Calculated properties

Task: estimate the r2SCAN meta-GGA result for LiCoBeSi (F-43m).
Answer: density ρ 4.31 g/cm3, decomposition energy (negative if stable) 154 meV atom⁻¹, energy of cohesion 3.90 eV per atom and Fermi-level density of states 0.49 per eV per atom

Task: estimate the r²SCAN+rVV10 result for InSn<sub>2</sub>Sb (I-42d, no. 122).
Answer: volume 35.2 Å³ per atom

Task: estimate the r²SCAN+rVV10 result for CsK<sub>2</sub>P (P6<sub>3</sub>mc, no. 186).
Answer: total magnetic moment per atom 0.00 μB/atom

Q: What does r2SCAN meta-GGA give for SrPtO<sub>2</sub> (Pmmm, no. 47)?
A: The theoretical electronic band gap is 1.31 eV.